Calculated properties

- NiCu3(110) surface (P4/mmm, No. 123), 7.1 Å film: DFT-HSE06 (remark: doubtful: it includes the strain energy of another functional's geometry) E_surf 1.60 J m-2
- Sc2MnFeCGe2(010) surface (Cm, No. 8), 7.3 Å film: DFT (LDA) (remark: doubtful: it includes the strain energy of another functional's geometry) E_surf 2.47 J m-2
- Pt4NiAg(110) surface (P4/mmm, No. 123), 3.9 Å film: BEEF-vdW (remark: doubtful: it includes the strain energy of another functional's geometry) E_surf 1.72 J m-2
- V3PN(110) surface (Cmcm, No. 63), 8.8 Å film: DFT-PBEsol E_surf 2.46 J m-2
- CuPtBiS3 (P212121), (001) surface, 18.7 Å film: r2SCAN+D3(BJ)-ATM+SOC (remark: doubtful: it includes the strain energy of another functional's geometry) E_surf 0.48 J m-2
- Sc3Co2Pd (P4/mmm), (110) surface, 4.4 Å film: PBEsol+SOC (remark: doubtful: it includes the strain energy of another functional's geometry) E_surf 1.53 J m-2
- Au4AgSn(100) surface (C2/m, No. 12), 9.6 Å film: DFT-r2SCAN E_surf 0.68 J m-2
- K2CdGeO4(100) surface (I-4, No. 82), 8.8 Å film: SevenNet-0 (machine-learned potential) E_surf 0.48 J m-2
- Pd6SnSb2 (P-62m), (10-10) surface, 6.4 Å film: DFT-r2SCAN E_surf 1.08 J m-2
- Co4Ga3Ge (P4/mmm), (110) surface, 6.0 Å film: DFT-HSE06 (remark: doubtful: it includes the strain energy of another functional's geometry) E_surf 0.87 J m-2
- LaSc2In3(110) surface (P4/mmm, No. 123), 10.2 Å film: r2SCAN+SOC E_surf 0.92 J m-2
- Au2AgZn4 (R-3m), (10-11) surface, 7.4 Å film: DFT-PBEsol E_surf 1.11 J m-2
- calcium tin oxide(10-11) surface (R-3, No. 148), 13.6 Å film: rigid-ion Morse (force field) E_surf 1.65 J m-2
- VPt (P4/mmm), (110) surface, 5.7 Å film: LDA (VWN) (remark: doubtful: it includes the strain energy of another functional's geometry) E_surf 3.11 J m-2
- NiCu3Al3(11-20) surface (R3m, No. 160), 5.4 Å film: DFT-r2SCAN E_surf 1.51 J m-2
- WNi2 (P6/mmm), (10-10) surface, 10.5 Å film: HISS (remark: doubtful: it includes the strain energy of another functional's geometry) E_surf 2.84 J m-2
- Ti2VGe2(100) surface (P4/mbm, No. 127), 6.5 Å film: r2SCAN+D3(BJ)-ATM (remark: doubtful: it includes the strain energy of another functional's geometry) E_surf 2.44 J m-2
- CaH2F4(010) surface (Fddd, No. 70), 5.0 Å film: DFT-PBEsol E_surf 0.34 J m-2
- YAl(001) surface (Cmcm, No. 63), 6.6 Å film: rev-vdW-DF2 (remark: doubtful: it includes the strain energy of another functional's geometry) E_surf 1.26 J m-2
- Li2Cu2TiS4(001) surface (I-42m, No. 121), 5.6 Å film: DFT-PBEsol E_surf 0.45 J m-2
- Ta4Mo5(110) surface (I4/mmm, No. 139), 20.3 Å film: DFT-PBEsol E_surf 2.91 J m-2
- HfZrAg(110) surface (I4mm, No. 107), 6.8 Å film: DFT-r2SCAN E_surf 1.96 J m-2
- Pd2NiSb6(11-20) surface (P-31m, No. 162), 13.2 Å film: DFT-PBEsol E_surf 0.81 J m-2
- BaMo3Te3(0001) surface (P63/m, No. 176), 9.1 Å film: PET-MAD-S 1.6 (machine-learned potential) E_surf 0.84 J m-2